Crystal & System & Functional & Remark & Isotropic HFCC of ⁶⁷Zn [MHz] & Principal ⁶⁷Zn HFCC (smallest in magnitude) [MHz] & Principal ⁶⁷Zn hyperfine coupling constant of intermediate magnitude [MHz] & ⁶⁷Zn hyperfine principal value (largest in magnitude) [MHz] \\
\hline
amorphous InGaZnO4 & Zn atom (neighbours O at 1.86, 1.90 and 2.05 Å; nearest metal In at 2.95 Å; 1.92 Å from the defect) at an O vacancy (charge +1; the missing O was bonded to 1 In and 3 Zn; nearest metals Zn at 1.9 Å, Zn at 2.1 Å, In at 2.1 Å, Zn at 2.5 Å and Ga at 3.3 Å) & HSE06 on r2SCAN geometries & not checked against measurements; a learned potential made the glass; it may ionize in a larger cell; the isotropic part lacks core polarization; this form is never the stable one in HSE06 & 161 & 153 & 156 & 174 \\